RbK3I4 [Cmmm], on the lattice of RbTl3I4 / HSE06 / bulk modulus B0: 12 GPa
NiHf4 [Ibam] / PET-OMat-S (machine-learned potential) / bulk modulus B0: 106 GPa
Al8Cu2Ni3Rh3 [P4/mmm] / PET-OMat-S (machine-learned potential) / bulk modulus B0: 157 GPa
Ag2PtSc [P4/mmm] / SevenNet-0 (machine-learned potential) / bulk modulus B0: 108 GPa
NiIr [I41/amd] / r²SCAN / bulk modulus B0: 307 GPa
Cd3Zn2Se5 [Imm2] / GGA-PBEsol / bulk modulus B0: 56 GPa
MoCr4Al [F-43m] / PET-OMat-S (machine-learned potential) / bulk modulus B0: 224 GPa
GaCuMn2 [P4/mmm] / PET-OMat-S (machine-learned potential) / bulk modulus B0: 105 GPa
Cu4AgCo3 [Pmm2] / EAM (force field) / bulk modulus B0: 126 GPa
Mo3Cr2Nb3 [Immm] / GGA-PBEsol / bulk modulus B0: 235 GPa
Pt4Zr2HfGe4 [Immm], fixed HfZr2Ni4Ge4 cell / r²SCAN / bulk modulus B0: 336 GPa
Hf6Bi2As [P-62m], on the lattice of Hf6Sb2As / PET-OMat-S (machine-learned potential) / bulk modulus B0: 129 GPa
Cu5Nb3Ti2 [P4/mmm] / r²SCAN / bulk modulus B0: 159 GPa
SrSnZr2O6 [R3] / GGA-PBEsol / bulk modulus B0: 80 GPa
Cd2Y [Cmcm] / MACE-MPA-0 (machine-learned potential) / bulk modulus B0: 50 GPa
BiSr2CsO5 [Immm] / SevenNet-l3i5 (machine-learned potential) / bulk modulus B0: 74 GPa